Compound	Space group	Functional	Result
tetragonal ruthenia (RuO2)	P42/mnm	DFT-PBEsol	resistivity times mean free path, ρλ (along c) 11.07 10⁻¹⁶ Ω m²
NaInSe2	R-3m	HSE06@PBE	calculated band gap 1.80 eV